Simulation summary

WMoGeSi3 in P4/mmm, neutral Si vacancy (VSi) (next to 1 Ge, 4 Mo, 4 Si and 1 W), 48-atom cell | r2SCAN | average outward movement of the atoms coordinating the defect site: -0.019 Å | maximum host-atom displacement Δr_max: 0.163 Å
Sn2SSe3 in P-1, nanosheet, 1 layer | HSE06+D3 | computed energy band gap: 1.64 eV
Ba2LaTi2O7 in I4/mmm, neutral Ba vacancy, 24-atom cell, from the pure elements | LDA (remark: doubtful: it includes the strain energy of another functional's geometry) | E_form: 3.01 eV
AlSI in Pmn21 | DD-PBE0 | computed energy band gap: 2.89 eV
Zn2SnSiP4 in I-4, Se-for-P substitution (SeP), 1 in 16 | r2SCAN+SOC (remark: doubtful: it includes the strain energy of another functional's geometry) | ΔE_sub: 0.73 eV
Li3IrO4 in P-1 | BLYP | largest atomic spin magnetic moment: 1.009 μB
In7GaSe7S in Pm, neutral In vacancy (VIn) (site 2 of 7), 32-atom cell, from the pure elements | LDA | E_form: 2.50 eV
Sc2Fe3Si in P63/mmc, As-for-Si substitution (AsSi), 1 in 6 | r2SCAN | electronic density of states near the Fermi level (within about 0.4 eV): 0.692 states/eV per atom | spin polarization near the Fermi level: -39.85 % | M_tot per cell: 31.52 μB | largest atomic spin magnetic moment: 2.426 μB
(010) GaAl2N3 surface in Cc, 14.1 Å film | PBEsol | specific surface energy: 2.20 J/m2
LaSc2Al2 in P4/mbm, (100) surface, 4.3 Å film | r2SCAN | computed energy band gap: 0.00 eV
TaAgPt3 in Cm | r2SCAN | electronic density of states near the Fermi level (within about 0.4 eV): 0.509 states/eV per atom | isotropic shear modulus μ (Hill approximation): 85.25 GPa | Young's modulus E in the Hill approximation: 227.5 GPa | formation energy referenced to the I4/m phases of TaAg4 and TaPt4: -108.4 meV per atom | Poisson's ratio from the Hill-averaged bulk and shear moduli: 0.334 | aggregate compressional wave velocity VP: 4.328 km/s
MnV4PtC2 in Immm | r2SCAN (remark: doubtful: the cell and its end members may not have kept one structure) | formation energy referenced to the Immm phases of V5PtC2 and Mn5PtC2: -40.10 meV per atom
Mg5CuO6 in C2/m, Fe-for-Cu substitution (FeCu), 1 in 4 | r2SCAN+rVV10 | M_tot per cell: 7 μB | largest atomic spin magnetic moment: 3.924 μB
Ta3NbV2C6 in P4mm, neutral V vacancy (site 2 of 2), 48-atom cell, from the pure elements | PBEsol | E_form: 4.50 eV
(11-20) HfZr2TiN4 surface in P3m1, 7.7 Å film | HSE06 | E_vac − EF: 3.84 eV
Pd5NiGeSi2 in Amm2, (010) surface, 11.3 Å film | r2SCAN+rVV10 | electronic density of states near the Fermi level (within about 0.2 eV): 0.256 states/eV per atom
(110) VW8 surface in I4/mmm, 6.6 Å film | r2SCAN | specific surface energy: 3.58 J/m2
(311) L12 Pt3Ag surface, 5.9 Å film | PET-OMat-S (machine-learned potential) | specific surface energy: 1.60 J/m2
Sc3Ru2In3 in P31m, neutral In interstitial, 24-atom cell | HSE06 | electronic density of states near the Fermi level (within about 0.4 eV): 0.535 states/eV per atom
(110) IrRhZnAl surface in F-43m, 8.4 Å film | PBEsol | E_vac − EF: 4.89 eV
L12 TaIr3 in Pm-3m, W substituting for Ta, 1 in 8 | r2SCAN | ΔE_sub: 1.69 eV
orthorhombic perovskite SrZrO3 in Pnma, Hf-for-Sr substitution (HfSr), 1 in 8 | r2SCAN (remark: doubtful) | ΔE_sub: 4.30 eV
YPt6Ga in P4/mmm, Pd-for-Pt substitution (PdPt) (next to 2 Ga, 8 Pt and 2 Y), 1 in 24 | r2SCAN+SOC (remark: doubtful: it includes the strain energy of another functional's geometry) | ΔE_sub: 0.00 eV
(110) TiIrZnGa surface in F-43m, 10.8 Å film | r2SCAN+SOC | E_vac − EF: 4.50 eV